Simulation summary

| crystal | space group | case | theory | electronic permittivity by independent particles with spin-orbit coupling |
|---|---|---|---|---|
| IrTe6Br3 | R-3c, #167 | gap: HSE06, wavelength: 589, thickness: 500 | PBE with spin-orbit coupling, by independent particles and with the shift to HSE06's gap | 11.82 |
| KY2CuS4 | Cmcm, #63 | gap: HSE06, wavelength: 589, thickness: 500 | PBE with spin-orbit coupling, by independent particles and with the shift to HSE06's gap | 5.99 |
| α-PbF2 | - | gap: HSE06, wavelength: 589, thickness: 500 | PBE with spin-orbit coupling, by independent particles and with the shift to HSE06's gap | 3.75 |
| IrTe6Cl3 | R-3c | gap: HSE06, wavelength: 589, thickness: 500 | PBE with spin-orbit coupling, by independent particles and with the shift to HSE06's gap | 10.59 |
| Cs2PtI6 | Fm-3m | gap: HSE06, wavelength: 589, thickness: 500 | PBE with spin-orbit coupling, by independent particles and with the shift to HSE06's gap | 6.29 |